Calculated properties

## Ti<sub>4</sub>BN<sub>3</sub> [Pm-3m]
PET-OMAD-S (machine-learned potential) results
bulk elastic modulus: 245 GPa

## MgBe2P2 [P-3m1], on the lattice of MgBe2As2
r²SCAN results
softest optical mode frequency at q = 0 (negative if unstable): 139.5 cm^-1

## SrPtTeO<sub>6</sub> [P312], -4.5% (0001) biaxial strain, out-of-plane dimension fixed
r2SCAN+D3(BJ) results
computed lowest direct band-gap energy E<sub>dir</sub>: 3.409 eV

## Cr<sub>2</sub>AlB [P6<sub>3</sub>/mmc], -0.8% [11-20] uniaxial strain
PBEsol results
near-Fermi-level density of states (DOS, window half-width ≈ 0.2 eV): 0.884 states/eV per atom
E<sub>strain</sub>: 0.580 meV per atom
uniaxial stress (+ tensile, − compressive): -2.068 GPa

## Co2AlGe2 [P-3m1], on the lattice of Co2AlSi2
r²SCAN results
average nearest-neighbour interatomic distance: 2.295 angstrom
mean distance d<sub>avg</sub> of the 11 nearest atoms from the Ge site: 2.548 angstrom

## Ba<sub>2</sub>MnTeO<sub>6</sub> [Fm-3m], (001) in-plane biaxial strain of -1.5%
HSE06 results
remark: not the ground state
magnetization M: 0.50 μB/atom

## Li2BaI4 [C2/m]
LC-ωPBE results
computed lowest direct band-gap energy E<sub>dir</sub>: 9.899 eV
Voigt–Reuss–Hill shear modulus: 3.53 GPa
isotropic Young's modulus in the Voigt–Reuss–Hill (VRH) scheme: 9.40 GPa
VRH Poisson's ratio: 0.331
speed of sound (longitudinal, polycrystalline): 1.940 km s⁻¹
aggregate shear-wave velocity V<sub>S</sub>: 0.975 km s⁻¹

## InGaOSe<sub>2</sub> [Cc]
optB88-vdW results
remark: doubtful: it includes the strain energy of another functional's geometry
E<sub>f</sub>: -0.79 eV atom⁻¹

## ScAgSSe [Cm]
r²SCAN results
electron effective mass m*: 0.50 m0

## WMo<sub>2</sub>Al [P4<sub>2</sub>/mmc]
EAM (force field) results
C44: 92.63 GPa
VRH Poisson's ratio: 0.305
speed of sound (longitudinal, polycrystalline): 6.192 km s⁻¹
aggregate shear-wave velocity V<sub>S</sub>: 3.279 km s⁻¹
elastic Debye temperature θ<sub>D</sub>: 428.2 K

## La<sub>2</sub>SnSe<sub>4</sub> [C2/m]
optB88-vdW results
E<sub>f</sub>: -1.52 eV atom⁻¹

## Ge<sub>2</sub>O<sub>3</sub> [R-3]
rVV10 results
bulk elastic modulus: 49 GPa

## Ag<sub>3</sub>In<sub>2</sub>Ge [P6/mmm]
MACE-MPA-0 (machine-learned potential) results
volume per atom: 23.0 A^3/atom

## ReAlB<sub>4</sub> [P6/mmm]
HSE06 results
computed E<sub>g</sub>: 0.00 eV

## NaLuAs<sub>2</sub>O<sub>6</sub> [R3]
SevenNet-l3i5 (machine-learned potential) results
softest optical mode frequency at q = 0 (negative if unstable): -36.26 cm^-1

## Mn2YBiO6 [R3], on the lattice of Mg2YBiO6
r2SCAN+rVV10 results
largest on-site spin moment: 3.901 μ_B